Calculated properties

Pb2Sr6SO (Fm-3m) by r2SCAN meta-GGA (remark: doubtful: the cell and its end members may not have kept one structure) -> energy of mixing from Sr3PbO and Sr3PbS in the Pm-3m structure -3.711 meV/atom